Simulation summary

TaLi2SbO6 (space group R3), (0001) plane strained biaxially by +1% by HSE06@PBE → calculated band gap 5.1 eV